Calculated properties

We ran HSE06 on hexagonal YNb$_{3}$S$_{6}$ in P6$_{3}$/mcm and found that its calculated energy gap is 0.8 eV.

When tetragonal KAlTe$_{2}$ in I4/mcm is calculated with GW (G0W0@r2SCAN), the calculated energy gap is 3.1 eV.

We ran HSE06 on Mg2CoTa2O8 in C2/c and found that its calculated energy gap is 4.3 eV.

When tetragonal dysprosium diselenide in P4/nmm is calculated with HSE06 (remark: 4f levels left out), the calculated energy gap is 0.0 eV.